DFT results

* SrMg7Al5 [Cm], neutral He interstitial, 26 atoms per supercell: DFT-r2SCAN average DOS within approximately ±0.4 eV of the Fermi level 0.361 states/eV per atom
* La6Bi2AsTe3 [P-1]: SG4 average DOS within approximately ±0.4 eV of the Fermi level 0.472 states/eV per atom
* La5PdCu2 [Fmmm], Au substituting for Pd, 1 in 4: OFR2 (remark: doubtful: it includes the strain energy of another functional's geometry) substitution energy E_sub -0.16 eV
* InGa5AlSb7 [P1], middle dopant pair: DFT-HSE06 calculated width of the largest electronic gap close to EF 0.799 eV, calculated E_gap (HOMO-LUMO) 0.799 eV, E_int of the pair (< 0 for attraction) -0.044 eV
* NiSeS [P213], Co incorporated on the Ni sublattice, on 1 of 8 sublattice sites: DFT-PBEsol substitution energy E_sub -0.36 eV
* WRhPt14 [P4/mmm], neutral Pt vacancy (site 1 of 5), 32-atom cell: DFT-PBEsol average DOS within approximately ±0.4 eV of the Fermi level 1.250 states/eV per atom
* U2Fe2Sn [P4/mbm], (100) surface, 10.8 Å film: DFT-r2SCAN average DOS within approximately ±0.2 eV of the Fermi level 1.379 states/eV per atom
* SrAu2In [P63/mmc]: WC (remark: doubtful: it includes the strain energy of another functional's geometry) formation energy from the elements -0.59 eV atom⁻¹
* TaPtSi [P21/m]: optB86b-vdW average DOS within approximately ±0.4 eV of the Fermi level 0.325 states/eV per atom
* Ba2SrAg3O6 [C2/m]: vdW-DF calculated Eg 0.00 eV
* Pd2B [Pnnm], W incorporated on the Pd sublattice, on 1 of 16 sublattice sites: GAM average DOS within approximately ±0.4 eV of the Fermi level 0.340 states/eV per atom
* CaPdIn [P31m], neutral H interstitial, 27-site supercell, all Δμ = 0 relative to the elemental phases: MACE-MPA-0 (machine-learned potential) ΔEf -0.26 eV
* CrSb3S8 [R-3m]: DFT (LDA) average DOS within approximately ±0.4 eV of the Fermi level 0.428 states/eV per atom
* Hf2Zn3In [Fmmm], neutral Zn vacancy (next to 6 Hf, 3 In and 2 Zn), 36 atoms per supercell: DFT-r2SCAN mean outward NN displacement Δr around the defect -0.024 angstrom, maximum host-atom displacement 0.182 angstrom
* LiSrAs (0 1 0) surface [Pnma], 6.7 Å thick film: DFT-r2SCAN calculated Eg 1.39 eV
* MgZnS2 (11-20) surface [P3m1], 7.8 Å thick film: DFT-HSE06 calculated min. direct gap 4.102 eV